DFT results

* Co₂SiO₄ (Fddd): r²SCAN energy gain of the most stable altermagnetic configuration over the lowest non-altermagnetic one -2.5 meV per magnetic atom
* VO (P4₂/mmc): r²SCAN+U energy gain of the most stable altermagnetic configuration over the lowest non-altermagnetic one -91.7 meV per magnetic atom
* La₃Ni₂IrO₉ (C2/c): r²SCAN+U energy gain of the most stable altermagnetic configuration over the lowest non-altermagnetic one -0.2 meV per magnetic atom
* MnVO₄ (Cm): r²SCAN+U energy gain of the most stable altermagnetic configuration over the lowest non-altermagnetic one -48.7 meV per magnetic atom